Calculated properties

In5PAs4 (Cm) was studied in GFN1-xTB (tight binding), where its volume equals 27.8 Å³ per atom.
Within BLYP, TeSe (I4/mmm) (remark: doubtful: it includes the strain energy of another functional's geometry) is found to have a formation energy of 0.26 eV per atom.
Within TPSS, HfTi₃Nb₂N₆ (P4/mmm) (remark: doubtful: it includes the strain energy of another functional's geometry) is found to have a formation energy of -1.56 eV per atom.
CuAu-ordered InGaSb₂ was studied in r2SCAN, where its volume equals 32.0 Å³ per atom.
Ga₂AlP₂As (P3m1) was studied in PBEsol, where its formation energy equals -0.42 eV per atom.
Within PBEsol, SiO₂ (Ama2) ((100) biaxial strain, ε = +1%) is found to have a static dielectric constant of 3.9. Experimentally, unstrained SiO2 (amorphous, fused silica) has a static permittivity of 4 (DC).
GaAlTe₃ (C2/m) was studied in r2SCAN, where its volume equals 29.1 Å³ per atom.
Within optB88-vdW, W₂MoSi₆ (C222) (ε = -1.5% along [001], all other strain components zero) is found to have a lowest optical phonon at the zone centre (negative if imaginary) of 149.1 cm⁻¹.